Relaxed structures from a DFT study of the reaction Ni(iPr-amd)2* → Ni(CH3CH(CH3)NC(CH2)NCH(CH3)CH3)(iPr-amd)* + H* on Ni/Si-terminated NiSi(111) precovered with 0.6 iPr-amd per nm²

They can include metastable forms and reference structures, such as a clean host or a free molecule. Learned potentials proposed many of the starting structures, and made any amorphous part.

A slab (C8H17N2Ni56Si64), relaxed in rev-vdW-DF2 with the first 68 atoms held:
147
Lattice="12.7812 0 0 -2.3901 12.0786 0 0 0 27.5" pbc="T T F"
Si 12.391 1.375 6
Si 5.402 4.395 6
Si 11.195 7.415 6
Si 4.207 10.434 6
Ni 7.761 0.351 6.214
Ni 0.773 3.371 6.214
Ni 6.566 6.391 6.214
Ni -0.422 9.41 6.214
Si 2.795 2.331 6.349
Si 8.588 5.351 6.349
Si 1.6 8.37 6.349
Si 7.393 11.39 6.349
Si 8.068 2.721 6.425
Si 1.08 5.741 6.425
Si 6.873 8.76 6.425
Si -0.115 11.78 6.425
Ni 10.09 1.681 6.56
Ni 3.102 4.701 6.56
Ni 8.895 7.721 6.56
Ni 1.907 10.74 6.56
Si 5.46 0.657 6.774
Si 11.253 3.677 6.774
Si 4.265 6.697 6.774
Si 10.058 9.716 6.774
Ni 4.741 2.824 7.511
Ni 10.534 5.844 7.511
Ni 3.546 8.863 7.511
Ni 9.339 11.883 7.511
Ni 1.213 1.257 7.78
Ni 7.007 4.277 7.78
Ni 0.018 7.296 7.78
Ni 5.811 10.316 7.78
Si 7.483 0.404 8.517
Si 0.494 3.424 8.517
Si 6.288 6.443 8.517
Si -0.701 9.463 8.517
Ni 8.646 2.4 8.731
Ni 1.658 5.42 8.731
Ni 7.451 8.439 8.731
Ni 0.463 11.459 8.731
Si 10.668 1.36 8.866
Si 3.16 1.75 8.942
Si 3.68 4.379 8.866
Si 8.953 4.77 8.942
Si 9.473 7.399 8.866
Si 1.965 7.789 8.942
Si 2.485 10.419 8.866
Si 7.758 10.809 8.942
Ni 5.182 0.71 9.077
Ni 10.975 3.73 9.077
Ni 3.987 6.749 9.077
Ni 9.78 9.769 9.077
Si 6.345 2.706 9.291
Si -0.643 5.725 9.291
Si 5.15 8.745 9.291
Si -1.838 11.765 9.291
Ni -0.167 1.853 10.028
Ni 5.627 4.873 10.028
Ni -1.362 7.892 10.028
Ni 4.432 10.912 10.028
Ni 9.087 0.286 10.296
Ni 2.099 3.305 10.296
Ni 7.892 6.325 10.296
Ni 0.903 9.345 10.296
Si 8.368 2.453 11.033
Si 1.38 5.472 11.033
Si 7.173 8.492 11.033
Si 0.185 11.512 11.033
Ni 3.731 1.418 11.223
Ni 9.525 4.438 11.232
Ni 8.343 10.484 11.23
Ni 2.516 7.493 11.269
Si 5.761 0.379 11.409
Si 11.531 3.364 11.419
Si 4.528 6.407 11.417
Si 9.839 6.801 11.449
Si 10.356 9.429 11.411
Si 11.038 0.747 11.501
Si 4.018 3.795 11.503
Si 2.839 9.857 11.458
Ni 6.05 2.746 11.573
Ni -0.932 5.74 11.567
Ni 4.855 8.79 11.583
Ni -2.105 11.787 11.565
Si 1.439 1.732 11.776
Si 7.236 4.738 11.789
Si 0.223 7.764 11.777
Si 6.056 10.779 11.787
Ni 7.707 0.883 12.55
Ni 0.691 3.916 12.539
Ni 6.477 6.912 12.521
Ni -0.551 10.006 12.69
Ni 8.703 8.299 12.808
Ni 1.763 11.429 12.841
Ni 9.953 2.284 12.863
Ni 2.942 5.377 12.873
Si 3.413 1.409 13.62
Si 9.182 4.326 13.632
Si 8.08 10.388 13.614
Ni 11.614 0.39 13.736
Ni 4.51 3.499 13.734
Ni 10.29 6.422 13.668
Si 2.158 7.437 13.659
Ni 3.289 9.522 13.682
Si 6.434 2.339 13.941
Si -0.54 5.352 13.937
Si 5.236 8.376 13.939
Si 10.621 8.755 13.911
Ni 1.076 1.69 13.96
Si 11.886 2.822 14.024
Ni 6.832 4.613 13.98
Si 4.911 5.871 14.028
Ni -0.175 7.644 13.959
Ni 5.677 10.649 13.978
Si 3.737 11.896 13.993
Si 9.346 0.465 14.238
Si 8.074 6.516 14.236
Si 1.059 9.686 14.243
Si -1.457 11.506 14.153
Si 2.288 3.589 14.267
H 2.873 9.676 15.91
H 9.683 11.973 15.87
N 0.881 10.104 16.023
N -1.263 11.094 15.999
H 9.296 9.632 16.491
H 1.756 7.639 16.737
C -0.21 10.591 16.655
C 10.279 11.556 16.711
C 2.157 9.775 16.752
H 2.58 11.883 17.094
H 0.769 1.4 17.208
C 9.407 10.422 17.25
C 2.164 8.399 17.42
H 8.405 10.825 17.463
H 3.206 8.125 17.646
C 2.73 10.914 17.596
C 0.076 0.669 17.651
H 3.816 10.759 17.686
H 11.883 1.168 17.768
H 9.779 9.956 18.173
C -0.222 10.585 18.161
H 1.598 8.35 18.361
H -1.229 10.415 18.543
H 0.12 11.558 18.541
H 0.429 9.81 18.562
H 2.318 10.971 18.611
H 0.431 0.399 18.654
